Calculated properties

Calculations on AgIn3Sb2Te2 (space group P-4m2) (ε_biax = +1% in the (001) plane) with GGA-PBEsol yield a cell volume per atom of 34 Å^3/atom.